Compound & Symmetry & Case & lab value & Theory & Remark & Result \\
\hline
Mg$_2$SeTe & R3m & S dopant on a Se site, 1 in 16 & - & optPBE-vdW & doubtful: it includes the strain energy of another functional's geometry & substitution energy E$_{sub}$ -0.41 eV \\
lanthanum rhodium palladium boride (La$_2$Rh$_2$Pd$_4$B) & P4/mmm & neutral vacancy on the Pd sublattice (13-fold site), 36-atom cell & - & EV93 & - & density of electronic states g(E) within roughly 0.4 eV on either side of the Fermi level 0.212 states/eV per atom \\
corundum-type indium sulfide(10$\bar{1}$0) surface & - & 3.8 Å film & - & HSE06 & - & γ$_{surf}$ 0.13 J m-2 \\
P$_2$Se & P2$_1$/m & S dopant on a Se site, 1 in 8 & - & BEEF-vdW & - & substitution energy E$_{sub}$ -0.22 eV \\
intermetallic Mg$_{14}$CrGa & P$\bar{6}$m2 & neutral interstitial H, 32-atom cell & - & HSE06 & - & density of electronic states g(E) within roughly 0.4 eV on either side of the Fermi level 0.302 states/eV per atom; degree of spin polarisation around E$_F$ -7.64 %; net μ$_{spin}$ per cell 8.58 μ_B; maximum local spin moment 4.337 μ_B \\
Bi6Sb4SeS & C2/m & - & - & HSE06 & doubtful: the cell and its end members may not have kept one structure & enthalpy of mixing ΔH$_{mix}$ from the Immm end members Bi$_3$Sb$_2$Se and Bi$_3$Sb$_2$S 0.660 meV/atom \\
hafnium zirconium nitride (HfZr$_3$N$_2$) & Cmmm & neutral interstitial H, 24-atom cell & - & r²SCAN+SOC & - & density of electronic states g(E) within roughly 0.4 eV on either side of the Fermi level 0.390 states/eV per atom \\
GeS$_5$Sc$_5$ & - & (100) film, about 11 Å thick (on the ordered crystal's own axes) & - & HSE06 & - & calculated E$_g$ 0.00 eV \\
indium tantalum vanadium oxide (In$_6$TaVO$_8$) & Pmm2 & - & - & r2SCAN & - & V/N 19.2 A^3/atom \\
LuCu2O4 & I41/a & - & - & r2SCAN & - & E$_f$ -1.91 eV/atom \\
TiPt12In3 & P4/mmm & neutral In vacancy (site 2 of 2), 32-atom cell, from the pure elements & - & MACE-MPA-0 (machine-learned potential) & - & defect formation energy 2.54 eV \\
SrLaAu3 & Cmcm & (110) surface, 7.9 Å film & - & r2SCAN & - & density of electronic states g(E) within roughly 0.2 eV on either side of the Fermi level 0.575 states/eV per atom \\
scandium indium selenide (Sc$_3$In$_2$Se$_6$) & - & (010) film, about 12 Å thick (on the ordered crystal's own axes), with Bi for the outermost In & - & HSE06 & - & density of electronic states g(E) within roughly 0.2 eV on either side of the Fermi level 0.232 states/eV per atom \\
zirconium cobalt sulfide (Zr$_2$CoS$_4$) & Cm & (010) surface plane, 8.9 Å film & - & r2SCAN & - & magnetic moment 0.20 μ_B/atom \\
Sr2CoCuP2 & P-6m2 & neutral P-on-Cu antisite, 24-atom cell, from the pure elements & - & r²SCAN+rVV10 & - & defect formation energy 0.44 eV \\
intermetallic YNiAl$_3$(001) surface & Pnma & 15.8 Å film & - & r2SCAN & - & ⟨d$_{NN}$⟩ 2.509 Å; slab thickness between the outermost nuclei 15.20 Å; smallest interatomic separation 2.297 Å \\
intermetallic Pd$_5$AuAl$_6$ & P2/m & - & - & r2SCAN & - & lattice parameter a 4.341 Å; b 6.133 Å; lattice constant c 6.872 Å \\
In5GaP3As3 & Pm & Cd substituting for In (site 2 of 5), 1 in 10 & - & r2SCAN & - & lattice parameter a 7.258 Å; b 4.152 Å; lattice constant c 10.36 Å; average of the 4 shortest interatomic distances from the doping site 2.591 Å; relative change in volume per atom -0.355 % \\
AsIn$_4$Sb$_3$ & P$\bar{1}$ & neutral In-on-Sb antisite (site 1 of 2), 32-atom cell & - & PBEsol & - & average outward breathing displacement of the defect's nearest neighbours 0.160 Å; maximum host-atom displacement Δr$_{max}$ 0.219 Å \\
Al$_3$AsGa$_5$Sb$_7$ & Pmm2 & Cd dopant on an Al site (site 2 of 3), 1 in 6 & - & LAK & doubtful: it includes the strain energy of another functional's geometry & substitution energy E$_{sub}$ 0.84 eV \\
scandium manganese titanium oxide (Sc$_2$MnTiO$_6$) & R3 & vanadium dopant on a Ti site, 1 in 4 & - & PBEsol & - & calculated gap between the highest occupied and lowest unoccupied levels 0.000 eV \\
intermetallic Mg$_4$La$_2$PdPt & Amm2 & - & - & LDA & - & density of electronic states g(E) within roughly 0.4 eV on either side of the Fermi level 0.598 states/eV per atom \\
hafnium zirconium selenide (Hf$_2$ZrSe$_6$) & C2/m & sheet, 2 layers & - & LDA & - & calculated E$_g$ 0.33 eV \\
Ti5WGe2Si2 & Cmmm & (100) surface, 3.5 Å film & - & r2SCAN & - & ⟨d$_{NN}$⟩ 2.637 Å; slab thickness between the outermost nuclei 2.642 Å; smallest interatomic separation 2.441 Å \\
Sr5Pd2Ag & Fmmm & neutral Sr vacancy (3-fold site), 32-atom cell, from the pure elements & - & optB88-vdW & doubtful: it includes the strain energy of another functional's geometry & defect formation energy 1.52 eV \\
cesium cadmium iron fluoride (Cs$_4$CdFeF$_8$) & Cmmm & - & - & HSE06 & - & calculated E$_g$ 3.04 eV \\
LiAuP2 & C2/m & Cd substituting for Au, 1 in 12 & - & HSE06 & doubtful: it includes the strain energy of another functional's geometry & substitution energy E$_{sub}$ 0.90 eV \\
rock-salt cadmium oxide & - & - & bulk modulus = 140 GPa & PET-OMat-S (machine-learned potential) & - & bulk elastic modulus 123 GPa \\
TiSnPtS6 & Cm & sheet, 2 layers & - & rVV10 & doubtful & electron effective mass 1.82 mₑ \\
Sb$_5$ScSe$_6$Te$_3$ & Cm & sheet, 2 layers & - & r²SCAN+rVV10 & doubtful & electron affinity 3.80 eV \\
Ag$_2$Se$_3$Si(100) surface & Cmc2$_1$ & 6.0 Å film & - & HLE16 & - & electron affinity 4.79 eV \\
rhombohedral potassium niobate & R3m & Ra dopant on a K site, 1 in 7 & - & GAM & doubtful: it includes the strain energy of another functional's geometry & substitution energy E$_{sub}$ -0.03 eV \\